Simulation summary

Compound, Space group, System, Theory, Remark, Result, expt.
VMoP2, "P3m1, no. 156", -, GGA-PBEsol, -, average volume per atom 13.5 A^3/atom, -
Ta2SnSe4, "Imm2, no. 44", +1.2% biaxial strain in the (100) plane, r²SCAN, -, density of states within about 0.2 eV of the Fermi energy 0.365 states/eV per atom; E_strained − E_unstrained 2.081 meV/atom; average of the two in-plane principal stresses (tension taken as positive) 1.165 GPa, -
C16H10ZnN4O2, "P-1, no. 2", -, rVV10, -, ρ 1.807 g/cm^3; mean nearest-neighbour distance 1.204 Å, -
Nb2Ir3Zn, "P4/mmm, no. 123", -, PBEsol+DMFT, -, largest long-lived d-shell local moment in the paramagnetic state 0.120 μB; largest equal-time local magnetic moment of any d shell 1.708 μB; m*/m_band 1.066, -
Ti4GaSn, "P-6m2, no. 187", -, PET-MAD-S 1.6 (machine-learned potential), -, average volume per atom 17.1 A^3/atom, -
monoclinic benzene (C6H6), P21/c, at 2 GPa, rVV10, doubtful, hole eff. mass (directional harmonic avg.) 2.023 m₀, -
Ag7Cu, "Fm-3m, no. 225", -, SG4, -, E_f 0.04 eV atom⁻¹, -
ordered Sn1.5Ge2.5Pb3, "Cm, no. 8", -, r²SCAN, -, ρ 7.011 g/cm^3; mean nearest-neighbour distance 2.683 Å; lattice constant a 15.04 Å; length of lattice vector b 4.509 Å; c 13.79 Å; lattice angle β of the conventional cell 96.39 °, -
BaCaRuInO6, "F-43m, no. 216", -, rVV10, not the ground state, maximum atom-resolved spin moment 1.959 μB, -
CsBiCl6, "R-3m, no. 166", -, GGA-PBEsol, -, calculated lowest direct band-gap energy E_dir 0.559 eV, -
ScPd, "Cmmm, no. 65", -, r²SCAN, -, ρ 7.002 g/cm^3; mean nearest-neighbour distance 2.855 Å; lattice constant a 4.691 Å; length of lattice vector b 4.698 Å; c 3.258 Å; average distance from the Sc site to its 12 nearest neighbors 3.001 Å, -
ordered Mg0.25Cd0.5Hg0.25Te, "P3m1, no. 156", P3m1 order with 30% unlike pairs, DFT-LDA, -, average volume per atom 33.3 A^3/atom, -
RuAl2, Pnma, -, vdW-DF2, -, density of states within about 0.4 eV of the Fermi energy 0.432 states/eV per atom; Hill shear modulus 66.26 GPa; E_Hill 171.8 GPa; energy difference ΔE with respect to the Fddd phase 89.52 meV/atom; VRH Poisson's ratio 0.297; aggregate compressional wave velocity VP 6.286 km s⁻¹, -
MgLa2O4, Cmce, on the lattice of MgIn2O4, GGA-PBEsol, -, calculated band-gap energy 2.96 eV, -
In3AlP3Bi, "Pm, no. 6", -, PET-OMAD-S (machine-learned potential), -, E_f -0.12 eV atom⁻¹, -
Mn2Co3Sn, "P-3m1, no. 164", -, WC, -, net spin moment 1.51 μB/atom, -
ScPtAu7, "Imm2, no. 44", -, r²SCAN, -, density of states within about 0.2 eV of the Fermi energy 0.404 states/eV per atom; Hill shear modulus 17.58 GPa; E_Hill 50.78 GPa; VRH Poisson's ratio 0.445; aggregate compressional wave velocity VP 3.206 km s⁻¹; polycrystalline transverse sound velocity 1.013 km s⁻¹, -
LuCoGe3, "I4mm, no. 107", -, r²SCAN, -, average volume per atom 17.1 A^3/atom, -
In3Ga3N5As, "P3m1, no. 156", -, GGA-PBEsol, -, average volume per atom 15.1 A^3/atom, -
InSbSeTe2, "R3m, no. 160", -, TPSS, doubtful: it includes the strain energy of another functional's geometry, E_f -0.26 eV atom⁻¹, -
CrCoNi6, "I4/mmm, no. 139", -, PET-OMat-S (machine-learned potential), -, bulk elastic modulus 182 GPa, -
La3Cd4, "Immm, no. 71", -, HSE, -, average volume per atom 29.3 A^3/atom, -
Y4Pt3Ga, "Pmm2, no. 25", -2% biaxial strain in the (001) plane, HSE, -, calculated band-gap energy 0.00 eV, -
C11b Cr2Al, "I4/mmm, no. 139", at 4 GPa, r²SCAN, -, volume change -1.914 %, -
Y3NiIn5, P-62m, -, r²SCAN, -, bulk elastic modulus 74 GPa, -
Ti3Te4, C2/m, at 4.5 GPa, PBEsol+DMFT, -, largest long-lived d-shell local moment in the paramagnetic state 0.424 μB; largest equal-time local magnetic moment of any d shell 1.676 μB; m*/m_band 1.348, -
Ru11Si5, "Pm-3m, no. 221", -, GGA-PBEsol, doubtful: the cell is unstable against strain in DFT, single-crystal elastic constant C11 265.4 GPa; single-crystal elastic constant C12 289.6 GPa; single-crystal elastic constant C44 115.6 GPa, -
InAl5P2As4, "Cm, no. 8", -, PET-MAD-S 1.6 (machine-learned potential), -, average volume per atom 22.9 A^3/atom, -
SrLaVO4, Cmmm, -, r²SCAN, -, E_f -3.21 eV atom⁻¹, -
cyclododecasulfur (S), -, at 3 GPa, HSE06+D3(BJ), -, calculated lowest direct band-gap energy E_dir 3.009 eV, -
ilmenite-type LiNbO3, -, +2.25% uniaxial strain along [1-100], HSE, -, calculated band-gap energy 5.52 eV, "unstrained LiNbO3 (R3c): optical gap 3.8 eV (single crystal, approximate, absorption edge at 330 nm)"
BaPb3, Pm-3m, -, mBEEF, doubtful, density of states within about 0.2 eV of the Fermi energy 0.383 states/eV per atom; ⟨vF⟩ 4.455 10⁵ m/s, -